* CuAuV2O6 (space group R3, no. 146): HSE06 (remark: doubtful: the cell and its end members may not have kept one structure) mixing enthalpy with respect to R-3 CuVO3 and R-3 AuVO3 26.65 meV per atom
* KLi2LaP2 (space group P-3m1, no. 164): PBEsol bulk elastic modulus 35 GPa
* NiP2 (space group Pnnm): r²SCAN electronic DOS in a window of about ±0.2 eV centered on the Fermi energy 0.206 states/eV per atom, G_VRH 99.16 GPa, Hill-averaged Young's modulus 244.5 GPa, energy difference ΔE vs. the pyrite-type (Pa-3) polymorph -12.15 meV per atom, Poisson's ratio (Hill) 0.233, polycrystalline longitudinal sound velocity 7.637 km s⁻¹
* B1 PbSe, -3.6% uniaxial strain along [111], other dimensions held: PET-OMAD-S (machine-learned potential) strain energy per atom 7.182 meV per atom, stress along the uniaxial loading direction (positive for tension) -2.274 GPa